CuIrPr2 (P2_1/m, #11) | DFT (PBEsol) | bulk modulus: 69 GPa
V4AlMg4LiO10 (P-1, #2) | r2SCAN+U | bulk modulus: 170 GPa
Au4Zr9C6 (I4/mmm, #139) | r2SCAN meta-GGA | bulk modulus: 186 GPa
Ga6Rh7La4 (Im-3m, #229) | r2SCAN meta-GGA | bulk modulus: 102 GPa
In2MgLi4SiTe4Se4 (P-42m, #111) | r2SCAN+rVV10 | bulk modulus: 34 GPa
ZnAu2SiS4 (P-42c) | r2SCAN+rVV10 | bulk modulus: 14 GPa
SnCuNiLi (F-43m, #216) | r2SCAN+rVV10 | bulk modulus: 110 GPa
ordered Cd0.75Zn0.25Te (I-42m, #121) | r2SCAN+rVV10 | bulk modulus: 45 GPa
GaAl6Sb7 (I-4m2) | r2SCAN+rVV10 | bulk modulus: 57 GPa
Ag2CsI3 (Pnma, #62) | r2SCAN meta-GGA | bulk modulus: 10 GPa
HgNa2Se2 (C2/m, #12) | r2SCAN+rVV10 | bulk modulus: 21 GPa
ZnCeCsS3 (Cmcm, #63) | r2SCAN meta-GGA | bulk modulus: 27 GPa
Ga2Mg4N (I4_1/amd, #141) | r2SCAN meta-GGA | bulk modulus: 74 GPa
Nb2BiO6 (Pnma, #62) | r2SCAN meta-GGA | bulk modulus: 103 GPa
lead(II) oxide (PbO) (Pcca, #54) | r2SCAN+rVV10 | bulk modulus: 32 GPa [experimental value: PbO (massicot, Pbcm): bulk modulus 23 GPa (isothermal)]
BiKSe2 (C2/c, #15) | r2SCAN+rVV10 | bulk modulus: 19 GPa
MnSn (Pnma) | r2SCAN meta-GGA | bulk modulus: 56 GPa
Be4ZnSe5 (I-4, #82) | r2SCAN meta-GGA | bulk modulus: 76 GPa
BC2N (Cm, #8) | r2SCAN meta-GGA | bulk modulus: 137 GPa [experimental value: BC2N (cubic): bulk modulus 282 GPa (298 K, extrapolated to zero pressure, X-ray diffraction compression)]
Cd4Hg3Se4S3 (I-4m2, #119) | r2SCAN+rVV10 | bulk modulus: 57 GPa
Mg3In28CrN32 (P1) | r2SCAN meta-GGA | bulk modulus: 135 GPa
ordered BaMg0.5Zn1.5As2 (P4_2/mcm, #132) | r2SCAN+rVV10 | bulk modulus: 54 GPa
NaSiAsTe (Pca2_1, #29) | r2SCAN meta-GGA | bulk modulus: 27 GPa
Ga2AlN3 (Cmc21) | r2SCAN+rVV10 | bulk modulus: 205 GPa